First-principles data

- CsRbCaThSe4 [P2/m]: PET-MAD-S 1.6+D3(BJ) (machine-learned potential) E_form -2.00 eV/atom
- CuInO2 [Pna21]: r²SCAN E_form -1.06 eV/atom
- Ag2ZnGeSe3S [Cm]: r²SCAN E_form -0.39 eV/atom
- LaCuSn3 [I4mm]: vdW-DF-cx E_form -0.34 eV/atom
- In3AlN3Sb [Pmm2]: r²SCAN E_form -0.06 eV/atom
- ZnSiF6 [Fm-3m]: LDA E_form -3.06 eV/atom
- HfV2S4Se2 [P-3m1]: rVV10 E_form -1.07 eV/atom
- SrAgSi [I-4m2]: LDA (remark: doubtful: it includes the strain energy of another functional's geometry) E_form -0.36 eV/atom